coherent, periodic (110) multilayer of perovskite-phase BaTiO<sub>3</sub> and BaZrO<sub>3</sub>, 2 and 2 cation planes in turn, stress-free, space group Pma2, pseudocubic axes a ≤ b, single domain at 0 K and fixed strain
functional: r2SCAN+rVV10 with PBEsol's Born charges and ε∞
remark: this method missed its lab check; the cell is polar, so this may be a frozen ferroelectric's response
permittivity between fields of ±1 MV/cm (normal to the layers): 73.1
polarization induced by 1 MV/cm (normal to the layers): 6.38 μC/cm²
energy density stored at 1 MV/cm (normal to the layers): 3.13 J/cm³

Nd/Al co-doped BaTiO<sub>3</sub> perovskite (6 Nd replacing Ba and 6 Al replacing Ti per 8 f.u.), one quasi-random cell, stress-free, space group Ama2, pseudocubic axes a ≤ b ≤ c, single domain at 0 K and fixed strain
functional: PBEsol
remark: not checked against measurements; its symmetry isn't settled; one mode may be slightly unstable
permittivity between fields of ±1 MV/cm (along a): 37.3
polarization induced by 1 MV/cm (along a): 3.22 μC/cm²
energy density stored at 1 MV/cm (along a): 1.61 J/cm³

perovskite SrTiO3 with 4 Ba for Sr in 8 formula units, one quasi-random cell, (110) film clamped to the lattice of SrRuO3, space group Cc, pseudocubic axes a ≤ b, single domain at 0 K and fixed strain
functional: PBEsol
remark: the same calculation in r2SCAN+rVV10 missed its lab check; functionals give different space groups; for one orientation of the dopants; seems to include a switch that may be irreversible; the cell is polar, so this may be a frozen ferroelectric's response; omits the quantum motion that keeps real SrTiO3 non-polar
permittivity between fields of ±1 MV/cm (normal to the film): 363
polarization induced by 1 MV/cm (normal to the film, in the stiffer sense): 5.15 μC/cm²
energy density stored at 1 MV/cm (normal to the film, in the stiffer sense): 2.45 J/cm³

perovskite CaTiO<sub>3</sub> with 1 Zn and 2 Nb both substituting for Ti per 8 formula units, lowest-energy configuration found, zero stress, space group P1, pseudocubic axes a ≤ b ≤ c, single-domain response at 0 K and constant strain
functional: r2SCAN+rVV10 with PBEsol's Born charges and ε∞
remark: this method missed its lab check; the cell is polar, so this may be a frozen ferroelectric's response; r2SCAN+rVV10 overestimates undoped CaTiO3's permittivity
permittivity between fields of ±1 MV/cm (along b): 149
polarization induced by 1 MV/cm (along b, in the stiffer sense): 11.40 μC/cm²
energy density stored at 1 MV/cm (along b, in the stiffer sense): 4.52 J/cm³
polarization induced by 1 MV/cm (along b, in the softer sense): 14.73 μC/cm²
energy density stored at 1 MV/cm (along b, in the softer sense): 4.48 J/cm³

Ruddlesden-Popper Ca5Ti4O13, stress-free, space group Cmc21, the ideal Ruddlesden-Popper cell's axes a ≤ b, single domain at 0 K and fixed strain
functional: r2SCAN+rVV10 with PBEsol's Born charges and ε∞
remark: this method missed its lab check; the cell is polar, so this may be a frozen ferroelectric's response
permittivity between fields of ±1 MV/cm (along b): 136
polarization induced by 1 MV/cm (along b, in the stiffer sense): 11.35 μC/cm²
energy density stored at 1 MV/cm (along b, in the stiffer sense): 4.43 J/cm³
polarization induced by 1 MV/cm (along b, in the softer sense): 12.59 μC/cm²
energy density stored at 1 MV/cm (along b, in the softer sense): 5.43 J/cm³

Sr/Zr co-doped CaTiO<sub>3</sub> perovskite (1 Sr replacing Ca and 1 Zr replacing Ti per 8 f.u.), single SQS cell clamped at its stress-free shape and volume, P1 space group, pseudocubic setting with a ≤ b ≤ c, one domain, T = 0 K
functional: r2SCAN+rVV10 with PBEsol's Born charges and ε∞
remark: this method missed its lab check; the perovskite cell's tilts and polarity may come from its cation order; the cell is polar, so this may be a frozen ferroelectric's response; r2SCAN+rVV10 overestimates undoped CaTiO3's permittivity
permittivity between fields of ±1 MV/cm (along a): 169
polarization induced by 1 MV/cm (along a, in the stiffer sense): 14.32 μC/cm²
energy density stored at 1 MV/cm (along a, in the stiffer sense): 5.38 J/cm³
polarization induced by 1 MV/cm (along a, in the softer sense): 15.42 μC/cm²
energy density stored at 1 MV/cm (along a, in the softer sense): 4.68 J/cm³

perovskite BaZrO3 with 4 Sn for Zr in 8 formula units, one quasi-random cell, stress-free, space group P42/mmc, pseudocubic axes a ≤ b ≤ c, single domain at 0 K and fixed strain
functional: r2SCAN+rVV10 with PBEsol's Born charges and ε∞
remark: not checked against measurements
permittivity between fields of ±1 MV/cm (along c): 26.8
polarization induced by 1 MV/cm (along c): 2.28 μC/cm²
energy density stored at 1 MV/cm (along c): 1.13 J/cm³

perovskite BaTiO<sub>3</sub> with 1 Sc substituting for Ti and 1 H interstitial per 8 formula units, lowest-energy configuration found, zero stress, space group P1, pseudocubic axes a ≤ b ≤ c, single-domain response at 0 K and constant strain
functional: LDA
remark: the same calculation in r2SCAN+rVV10 missed its lab check; seems to include a switch that may be irreversible; the cell is polar, so this may be a frozen ferroelectric's response
permittivity between fields of ±1 MV/cm (along a): 180
polarization induced by 1 MV/cm (along a, in the stiffer sense): 15.68 μC/cm²
energy density stored at 1 MV/cm (along a, in the stiffer sense): 7.00 J/cm³
polarization induced by 1 MV/cm (along a, in the softer sense): 15.93 μC/cm²
energy density stored at 1 MV/cm (along a, in the softer sense): 5.38 J/cm³

SrZrO<sub>3</sub> perovskite with 2 La on Sr sites and 1 strontium vacancy per 8 f.u., most stable configuration found, fully relaxed, Pm symmetry, pseudocubic a ≤ b ≤ c, clamped single-domain values at 0 K
functional: LDA
remark: not checked against measurements; the cell is polar, so this may be a frozen ferroelectric's response
permittivity between fields of ±1 MV/cm (along a): 35.0
polarization induced by 1 MV/cm (along a, in the stiffer sense): 2.93 μC/cm²
energy density stored at 1 MV/cm (along a, in the stiffer sense): 1.45 J/cm³
polarization induced by 1 MV/cm (along a, in the softer sense): 3.10 μC/cm²
energy density stored at 1 MV/cm (along a, in the softer sense): 1.56 J/cm³

rutile TiO2 with 1 Y for Ti and 1 Sb for Ti in 16 formula units, lowest arrangement found, stress-free, space group Cm, the ideal rutile cell's axes a ≤ b, single domain at 0 K and fixed strain
functional: PBEsol
remark: the same calculation in r2SCAN+rVV10 missed its lab check; the rutile cell can't hold a distortion that may lower it; functionals disagree on how polar it is; the cell is polar, so this may be a frozen ferroelectric's response; undoped rutile TiO2 comes out much too soft
permittivity between fields of ±1 MV/cm (along b): 232
polarization induced by 1 MV/cm (along b, in the stiffer sense): 19.27 μC/cm²
energy density stored at 1 MV/cm (along b, in the stiffer sense): 8.69 J/cm³
polarization induced by 1 MV/cm (along b, in the softer sense): 21.72 μC/cm²
energy density stored at 1 MV/cm (along b, in the softer sense): 9.07 J/cm³

anatase TiO2 with 1 B for Ti and 1 Ta for Ti in 16 formula units, lowest arrangement found, stress-free, space group P1, the ideal anatase cell's axes a ≤ b, single domain at 0 K and fixed strain
functional: LDA
remark: the same calculation in r2SCAN+rVV10 missed its lab check; the cell is polar, so this may be a frozen ferroelectric's response
permittivity between fields of ±1 MV/cm (along b): 47.2
polarization induced by 1 MV/cm (along b, in the stiffer sense): 4.08 μC/cm²
energy density stored at 1 MV/cm (along b, in the stiffer sense): 2.04 J/cm³
polarization induced by 1 MV/cm (along b, in the softer sense): 4.10 μC/cm²
energy density stored at 1 MV/cm (along b, in the softer sense): 2.05 J/cm³

8-formula-unit SrZrO<sub>3</sub> perovskite supercell with 1 C substituted for Zr, at zero stress, P1 phase, pseudocubic a ≤ b ≤ c, monodomain, 0 K, strain held fixed
functional: LDA
remark: not checked against measurements
permittivity between fields of ±1 MV/cm (along c): 27.4
polarization induced by 1 MV/cm (along c, in the stiffer sense): 2.28 μC/cm²
energy density stored at 1 MV/cm (along c, in the stiffer sense): 1.13 J/cm³
polarization induced by 1 MV/cm (along c, in the softer sense): 2.38 μC/cm²
energy density stored at 1 MV/cm (along c, in the softer sense): 1.19 J/cm³